Calculated properties

With ωB97M-V//PBE0-D3(BJ) in PySCF, we obtain for the gas-phase reaction GeCl3(OH) → GeCl3 + OH (remark: not checked against measurements) a bond dissociation enthalpy at 298 K of 414.9 kJ/mol.
With PBE0-D3(BJ), we obtain for the gas-phase reaction SnMe3Br → SnMe2Br + Me a bond dissociation enthalpy at 298 K of 278.8 kJ/mol and a reaction entropy at 298 K and 1 bar of 165 J/(mol K).
Calculations on the gas-phase reaction HfCp2Me2 → HfCp2Me + Me with r2SCAN-D4//PBE0-D3(BJ) (remark: not checked against measurements) yield a bond dissociation enthalpy at 298 K of 263.0 kJ/mol.
With ωB97M(2)//PBE0-D3(BJ), we obtain for the gas-phase reaction SnCl3(NHMe) → SnCl3 + NHMe (remark: not checked against measurements) a bond dissociation enthalpy at 298 K of 279.0 kJ/mol.